Task: estimate the B3LYP result for cubic Ca2AuBi [Fm-3m, #225] (remark: doubtful: the gap is so narrow that the bands may be crossed or inverted).
Answer: calculated direct band gap 0.139 eV